| compound | symmetry | theory | result |
|---|---|---|---|
| YSc8 | No. 139 | r²SCAN | worst-axis resistivity scaling figure of merit ρ_0 × λ 21.9 ×10⁻¹⁶ Ω m²; spin polarization of the current 13 % |
| Hf2Ni4AlSi3 | P-4m2 | r²SCAN | shear modulus μ 64.2 GPa; Young's modulus of elasticity 172 GPa; Poisson's ratio ν 0.34; mass density 8.60 g/cc; bulk modulus (K) 184 GPa; A^U 2.0 |
| Zr3RuO | No. 63 | r²SCAN | absorptive part of the interband relative permittivity at 0.5 eV 61; absorptive part of the interband relative permittivity at 0.75 eV 44; absorptive part of the interband relative permittivity at 1 eV 38; absorptive part of the interband relative permittivity at 1.25 eV 28; absorptive part of the interband relative permittivity at 1.5 eV 24; absorptive part of the interband relative permittivity at 2 eV 21 |
| Tl2RhF8 | No. 12 | r²SCAN | 400–700 nm absorption cross section per volume of a sphere in water in the small-particle limit 15 μm²/μm³; 700–1350 nm absorption cross section per volume of a sphere in water in the small-particle limit 10 μm²/μm³ |
| Rb4Ag3Cl10 | No. 139 | r2SCAN+rVV10 | nearest-neighbour Ag–Cl distance 2.51 Å; nearest-neighbour Rb–Cl distance 3.23 Å |
| Ti4MnCu3 | No. 123 | r²SCAN | average volume per atom 14 Å³ per atom |
| Ag4SbS5 | No. 87 | r²SCAN | spectral position of the reflectivity minimum 540 nm; dip reflectivity R_dip 23 % |
| Sr2NiZn | No. 160 | r2SCAN+rVV10 | worst-axis resistivity scaling figure of merit ρ_0 × λ 19.8 ×10⁻¹⁶ Ω m² |
| Ca5LaN4 | No. 12 | r²SCAN | C46 -3.9 GPa |
| TaP4S6Cl5 | No. 2 | r2SCAN+rVV10 | nearest-neighbour P–S distance 1.99 Å; nearest-neighbour Ta–Cl distance 2.29 Å |
| Ti2NbAl5 | No. 139 | r²SCAN | 3d-projected electron count per Ti site in the occupied bands 3.0; centroid of the occupied Ti 3d PDOS (E_F = 0) -1.46 eV; 4d-projected electron count per Nb site in the occupied bands 4.7; centroid of the occupied Nb 4d PDOS (E_F = 0) -2.61 eV; 3p-projected electron count per Al site in the occupied bands 2.2; centroid of the occupied Al 3p PDOS (E_F = 0) -3.72 eV |
| Sc2Pt2Si | C2/c | r²SCAN | formation energy -1.2 eV/atom |
| Sc2Rh5BeB2 | P4/mbm | r²SCAN | scandium 3d density of states at the Fermi energy per eV per scandium atom 0.45; rhodium 4d density of states at the Fermi energy per eV per rhodium atom 0.38; boron 2p density of states at the Fermi energy per eV per boron atom 0.19 |
| InAl2SnS6 | No. 15 | r²SCAN | formation energy -0.9 eV/atom |
| YSc2SiC | P4/mmm | r²SCAN | lightness in the CIE L*a*b* color space 72; a* (CIELAB colour) 0.00; colour coordinate b* 2; C*_ab 2 |
| ZrRu2 | No. 227 | r²SCAN | largest local spin moment inside an integration sphere 0.28 μ_B |
| ZnAu2(SO4)4 | No. 43 | r²SCAN | theoretical lowest direct energy gap with spin–orbit effects 2.36 eV |
| Cd3O2Cl2 | No. 14 | r²SCAN | 4d-projected electron count per Cd site in the occupied bands 9.9; mean energy of the filled cadmium 4d states measured from the valence band edge -6.58 eV; 2p-projected electron count per O site in the occupied bands 5.3; mean energy of the filled oxygen 2p states measured from the valence band edge -1.71 eV; 3p-projected electron count per Cl site in the occupied bands 5.7; mean energy of the filled chlorine 3p states measured from the valence band edge -2.30 eV |
| Ni5AuTe8 | F-43m | r²SCAN | theoretical energy gap including spin-orbit interaction 0.00 eV |
| Ta2V3Ru | R-3m | r²SCAN | V quadrupolar coupling magnitude 1.51 MHz; highest-frequency V NQR line 0.307 MHz; zz component of the Ru electric-field-gradient tensor in its principal axis system 0.86 ×10²¹ V/m²; asymmetry parameter η of the Ru EFG tensor 0.00; Ru quadrupolar coupling magnitude 9.58 MHz; highest-frequency Ru NQR line 2.87 MHz |
| Ce2Mn3Cu9P7 | No. 174 | r²SCAN | mean atoms-in-molecules (AIM) charge on Ce 1.55 e; mean atoms-in-molecules (AIM) charge on Mn 0.99 e; mean atoms-in-molecules (AIM) charge on Cu 0.18 e; mean atoms-in-molecules (AIM) charge on P -1.10 e |
| ScHf3 | No. 25 | r²SCAN | DOS(E_F) 0.65 per eV per atom |
| eta-Ti3N2 | No. 166 | r²SCAN | Re ε_r at 633 nm wavelength -2.3; Im(ε) at 633 nm 22 |
| Mg2MnN2 | C2/m | r²SCAN | conduction-band effective mass at 7° from [10−1] 0.92 mₑ; m_e*[010] 1.5 mₑ; conduction-band effective mass at 20° from [101] 3.6 mₑ |